POF2⁺ → POF⁺ + F (gas phase) was studied in ωB97M-V//ωB97X-D3(BJ) (remark: not checked against measurements), where its dissociation energy at 0 K equals 5.03 eV.
Within ωB97M-V//ωB97X-D3(BJ), the gas-phase dissociation TaCl4(OtBu)⁺ → TaCl4⁺ + OtBu (remark: not checked against measurements) is found to have a dissociation energy at 0 K of 1.89 eV.